Calculated properties

DFT-r2SCAN gives LiLaEuS3 in C2/m an average Bader volume of Li of 4.0 Å3, an average Bader volume of La of 20.7 Å3, an average Bader volume of Eu of 20.6 Å3 and an average Bader volume of S of 32.6 Å3.
DFT-r2SCAN gives LaCuZn3 in P63/mmc an unscreened Drude ħω_p of 3.99 eV, a minimum Drude plasma frequency over polarization directions of 3.67 eV, a lowest plasmon frequency of 12.83 eV, a Q_LSP (−ε′/ε″) at 633 nm of 0.44, a fraction of incident sunlight absorbed by an opaque specimen of 36 % and a T_vis of a 10 nm film of 25 %.
DFT-r2SCAN gives ScMoAl2 in Immm a density of states at the Fermi level of 0.30 per eV per atom.
DFT-r2SCAN gives Al2SnO(BO3)2 in R32 a computed lowest direct bandgap of 4.40 eV and a computed band gap with SOC of 4.20 eV.
r2SCAN+rVV10 gives Ca2LaN2 in R-3m a C11 of 137 GPa, a C12 of 39.6 GPa, a C13 of 13.2 GPa, a C33 of 74.9 GPa, a C44 of 2.3 GPa and a C14 of -1.5 GPa.
DFT-r2SCAN gives Ti3Pd2Si3 in Cmcm an average partial charge on titanium by Bader partitioning of 1.34 e, an average partial charge on palladium by Bader partitioning of -1.21 e and an average partial charge on silicon by Bader partitioning of -0.53 e.
DFT-r2SCAN predicts that the 121Sb Mössbauer parameters of Cu2Ti3Sb(PO4)6 in R3 has an isomeric shift of Sb referred to InSb of 9.42 mm/s, a quadrupole coupling eQV_zz at the Sb site of -0.14 mm/s, a principal component of the electric field gradient at the antimony site of 0.31 ×10²¹ V/m² and a Sb quadrupolar asymmetry parameter ηQ of 0.00.
r2SCAN+rVV10 gives Mg2Ga2Se2S3 in P-3m1 a principal component of the electric field gradient at the magnesium site of 0.132 ×10²¹ V/m², a Mg quadrupolar asymmetry parameter ηQ of 0.00, a magnitude of the Mg quadrupole coupling constant of 0.635 MHz, a highest nuclear quadrupole resonance frequency of magnesium of 0.191 MHz, a principal component of the electric field gradient at the gallium site of -7.43 ×10²¹ V/m² and a Ga quadrupolar asymmetry parameter ηQ of 0.00.